First-principles data

We ran PBEsol on ordered CsI₀.₅Br₀.₅ in Fm3̄m (biaxially strained by +1.6% in the (001) plane) (remark: without LO-TO splitting) and found that its highest phonon wavenumber at q = 0 (without LO–TO splitting) is 68 cm^-1.

We ran PBE+D3(BJ) on Ba₂CaSnH₈ in P4mm (lattice parameters set to Ba₂PbSnH₈ values) and found that its calculated VBM–CBM gap is 0.0 eV.

When galena (PbS) in Fm-3m (+4.5% uniaxial strain along [110], other dimensions held) is calculated with PBEsol, the calculated VBM–CBM gap is 0.3 eV. In the lab, unstrained PbS (cubic, Fm-3m) shows a band gap of 0.41 eV (298 K).

We ran GFN1-xTB (tight binding) on Sn₂SiGe₇C₁₀ in C2 ([100]–[001] shear strain: +0.75%) and found that its electron effective mass m* is 0.52 m_e.